Computed values

At the RPBE//rev-vdW-DF2 level, the reaction CHCCHC* + O* → CCHCC* + OH* on the Co(0001) surface shows an activation barrier from the separately adsorbed reactants of 1.59 eV. At the optB88-vdW//rev-vdW-DF2 level, the reaction Al(CH3)2* + CuCl* → Al(CH3)2Cl* + Cu* on Cu(111) (remark: the same calculation in rev-vdW-DF2 missed its lab check; the path may rise further; a lower minimum lies just before the saddle; only an estimate, as no saddle converged; the top lies below the separated reactants or products) shows an activation barrier from the separately adsorbed reactants of -0.07 eV. At the optB88-vdW//rev-vdW-DF2 level, the step in which adsorbed AlH(CH$_{3}$)$_{2}$F and adsorbed IrF$_{5}$ react to give adsorbed Al(CH$_{3}$)$_{2}$F and adsorbed IrHF$_{5}$ on Al/Ir-terminated IrAl(110) (remark: the same calculation in rev-vdW-DF2 missed its lab check; a bond is so stretched that an adsorbate may be little more than its pieces; only an estimate, as no saddle converged; the top lies below the separated reactants or products) shows an activation barrier from the separately adsorbed reactants of 0.71 eV. According to optB88-vdW//rev-vdW-DF2, H transfer from N$_{2}$H$_{4}$* to hfac* to form Hhfac* and NH$_{2}$NH* on the Ir(211) surface (Hhfac: hexafluoroacetylacetone (enol), hfac: hexafluoroacetylacetonate) (remark: the same calculation in rev-vdW-DF2 missed its lab check) has an activation barrier from the separately adsorbed reactants of 0.52 eV. At the r2SCAN+rVV10//rev-vdW-DF2 level, c-[C(C(CH$_{3}$)$_{2}$)CHCHC(CH$_{3}$)(O)CHCH]* + O* → c-[C(C(CH$_{2}$)(CH$_{3}$))CHCHC(CH$_{3}$)(O)CHCH]* + OH* on Ru(10$\bar{1}$1) (remark: the same calculation in rev-vdW-DF2 missed its lab check) shows an activation barrier from the separately adsorbed reactants of 1.38 eV. At the RPBE//rev-vdW-DF2 level, the reaction Ru(Me-amd)2(CO)2* + H* → Ru(Me-amd)(CO)2* + HMe-amd* on Ru/Si-terminated CsCl-type RuSi(110) (HMe-amd: N,N'-dimethylacetamidine, Me-amd: N,N'-dimethylacetamidinate) (remark: the saddle is only one stage's, and another may be higher; DFT didn't follow the whole path) shows an activation barrier from the separately adsorbed reactants of 0.78 eV. According to rev-vdW-DF2, the reaction Al(CH3)3* + RuF5* → Al(CH3)3F* + RuF4* on Al-terminated RuAl(100) (remark: this method missed its lab check; a lower minimum lies just before the saddle; DFT didn't follow the whole path) has an activation barrier from the separately adsorbed reactants of 0.31 eV. At the r2SCAN+rVV10//rev-vdW-DF2 level, HI* + O* → OH* + I* on tetragonal WSi$_{2}$ (112), Si-terminated surface (remark: the same calculation in rev-vdW-DF2 missed its lab check; the surface itself rearranges) shows an activation barrier from the separately adsorbed reactants of 0.01 eV. At the optB88-vdW//rev-vdW-DF2 level, the surface reaction of acac ligands with adsorbed NH$_{3}$ to adsorbed Hacac and NH$_{2}$ on Mo(110) (Hacac: acetylacetone (enol), acac: acetylacetonate) (remark: the same calculation in rev-vdW-DF2 missed its lab check; the barrier may be too low, as DFT didn't follow the whole path) shows an activation barrier from the separately adsorbed reactants of 1.13 eV. According to RPBE//rev-vdW-DF2, the reaction TiCl* + H* → Ti* + HCl* on Al-terminated γ-TiAl(110) (remark: the top lies below the separated reactants or products) has an activation barrier from the separately adsorbed reactants of 2.37 eV. At the optB88-vdW//rev-vdW-DF2 level, Ta(NH)F(a) + H(a) → Ta(NH)(a) + HF(a) on an ε-TaN(10$\bar{1}$1) slab terminated by N atoms (remark: the same calculation in rev-vdW-DF2 missed its lab check; a reactant or product has no intact minimum) shows an activation barrier from the separately adsorbed reactants of 3.83 eV. According to rev-vdW-DF2, the reaction Al(N(CH3)2)2* + TiBr4* → Al(N(CH3)2)2Br* + TiBr3* on Al-terminated Al3Ti(110) (remark: this method missed its lab check; the program warned about an electronic state) has an activation barrier from the separately adsorbed reactants of 0.41 eV. According to rev-vdW-DF2, the Langmuir–Hinshelwood step AlH$_{3}$F* + WOF$_{3}$* → WHOF$_{3}$* + AlH$_{2}$F* on W(110) (remark: this method missed its lab check; the saddle is only one stage's, and another may be higher; DFT didn't follow the whole path) has an activation barrier from the separately adsorbed reactants of 1.31 eV. According to RPBE//rev-vdW-DF2, the reaction Rh(acac)3* + H* → Rh(acac)2* + Hacac* on Si-terminated MnP-type RhSi(011) (axes b < a < c) (Hacac: acetylacetone (enol), acac: acetylacetonate) (remark: the path may rise further; only an estimate, as no saddle converged) has an activation barrier from the separately adsorbed reactants of 1.00 eV. According to r2SCAN+rVV10//rev-vdW-DF2, the reaction of Co(tmeda)Cl2* with AlCl2* to form Co(tmeda)Cl* and AlCl3* on Al/Co-terminated CoAl(110) (tmeda: tetramethylethylenediamine) (remark: the same calculation in rev-vdW-DF2 missed its lab check; the energy of spin polarization is rev-vdW-DF2's; a lower minimum lies just before the saddle; only an estimate, as no saddle converged; the slab's lower magnetic state isn't used; the top lies below the separated reactants or products) has an activation barrier from the separately adsorbed reactants of -0.04 eV. At the rev-vdW-DF2 level, the Langmuir–Hinshelwood step SiCl* + H* → HCl* + Si* on Si-terminated Mo$_{3}$Si(110) (remark: this method missed its lab check; only an estimate, as no saddle converged) shows an activation barrier from the separately adsorbed reactants of 1.11 eV.